Simulation summary

At the hybrid DFT (HSE06) level, Zn substituting for Ga in LiGaSi [F-43m] (1 in 16) shows a computed widest gap near the Fermi level of 0.469 eV and a computed gap between filled and empty levels of 0.000 eV.

At the DD-r2SCANH level, Ag2VPO6 [C2/m] shows a computed widest gap near the Fermi level of 3.333 eV and a computed gap between filled and empty levels of 3.333 eV.

According to PBEsol+D3(BJ), Pb substituting for P in a sheet of LiAlP2S6 (1 in 8) has a computed widest gap near the Fermi level of 1.664 eV and a computed gap between filled and empty levels of 0.126 eV.

At the mTASK level, SnGeSeTe [Pm] shows a computed widest gap near the Fermi level of 0.437 eV and a computed gap between filled and empty levels of 0.437 eV.

According to hybrid DFT (HSE06), Ag substituting for Zn in MgHgZn2Se4 [I-42m] (1 in 8) has a computed widest gap near the Fermi level of 1.658 eV and a computed gap between filled and empty levels of 0.000 eV.

According to DD-RSH-CAM, W substituting for Cu in delafossite YCuO2 [R-3m] (1 in 13) (remark: doubtful) has a computed widest gap near the Fermi level of 2.541 eV. When undoped YCuO2 (phase not stated) is measured, the optical gap is 3.5 eV.

According to hybrid DFT (HSE06), Lu substituting for La in La2Y2Zr3O12 [R-3] (1 in 4) has a computed widest gap near the Fermi level of 5.705 eV and a computed gap between filled and empty levels of 5.705 eV.

At the N12-SX level, beta-moly disilicide shows a computed widest gap near the Fermi level of 0.507 eV and a computed gap between filled and empty levels of 0.507 eV.